{"compound": "C₁₁H₆ClMnO₄S", "space_group": "P-1", "method": "r²SCAN+rVV10", "energy above the convex hull [meV/atom]": 314, "E_coh per atom [eV per atom]": 5.26, "calculated density [g/cm^3]": 1.82}